Computed values

As measured, Fe3Ge (Pm-3m) has a saturation moment per atom of 1.65 μB (cubic). L12 Fe3Ge was studied in r2SCAN, where its net spin moment equals 1.94 μ_B/atom. Within PBEsol, a two-dimensional structure of CrFeO4 is found to have a net spin moment of 0.67 μ_B/atom.